DFT results

## tetragonal CdSr2O3 (I4/mmm)
HSE12 results
mean electron mass: 0.34 electron masses

## hexagonal ZnCaSSe (P63mc)
HSE06 hybrid DFT results
mean electron mass: 0.19 electron masses

## orthorhombic Zn3SeTe2 (C222)
DFT-LDA results
mean electron mass: 0.05 electron masses

## BaHOI (P63mc)
DFT (PBEsol) results
mean electron mass: 0.33 electron masses

## rhombohedral Sr2NaKCl6 (R3), uniaxial strain ε = +0.75% along [11-20]
HSE06 hybrid DFT results
mean electron mass: 0.44 electron masses

## monoclinic ZnCdMg4S6 (P2/m)
DFT (PBEsol) results
mean electron mass: 0.30 electron masses

## orthorhombic HfSrBaS4 (Cmmm)
DFT (PBEsol) results
remark: doubtful
mean electron mass: 0.23 electron masses

## trigonal Zr2HfSe6 (P-31c), +2% biaxial strain in (0001), no Poisson relaxation
HLE17 results
mean electron mass: 0.73 electron masses

## trigonal CdCuNaS2 (P3m1), under 1.5 GPa pressure
r2SCAN meta-GGA results
mean electron mass: 0.18 electron masses

## rhombohedral AgLi2AsI6 (R-3)
OFR2 results
remark: doubtful
mean electron mass: 0.50 electron masses

## triclinic C4H20Cl6Ir2O6 (P-1), +1.6% biaxial strain in (001), no Poisson relaxation
HSE06+D3(BJ) results
remark: doubtful
mean electron mass: 3.78 electron masses

## Mg4S2SeTe (P3m1)
DFT (PBEsol) results
mean electron mass: 0.24 electron masses

## monoclinic NiN4H6O4 (C2/m)
rev-vdW-DF2 results
mean electron mass: 2.35 electron masses

## cubic TaNaO3 (Pm-3m), at the lattice parameters of NaUO3
DFT (PBEsol) results
remark: doubtful
mean electron mass: 0.46 electron masses

## orthorhombic C2Cl4N3P (Cmcm), (001)-plane biaxial strain: +1%
HSE06+D3 results
remark: doubtful
mean electron mass: 4.81 electron masses

## rhombohedral Y2MgSiO6 (R-3)
HSE06 hybrid DFT results
mean electron mass: 1.21 electron masses

## monoclinic PtSn3S2Se6 (P2/m)
r²SCAN+D3(BJ) results
mean electron mass: 0.46 electron masses

## rhombohedral CoLa2CaSrTe2O12 (R3)
HSE06 hybrid DFT results
mean electron mass: 0.55 electron masses

## monoclinic ZnCa2NSb (P21/m)
MGGAC results
mean electron mass: 0.67 electron masses

## orthorhombic FeMgLiO3 (Imm2)
SCAN results
mean electron mass: 3.22 electron masses

## orthorhombic Sn2PbBaO6 (Amm2)
AM05 results
mean electron mass: 0.37 electron masses

## rhombohedral Mg2Cd3Te5 (R3m)
DFT (PBEsol) results
mean electron mass: 0.10 electron masses

## orthorhombic SnTiSe4 (Imm2)
r²SCAN+rVV10 results
remark: doubtful
mean electron mass: 0.61 electron masses

## orthorhombic C6H2Br2N2O (P212121), under 4 GPa pressure
rVV10 results
mean electron mass: 3.30 electron masses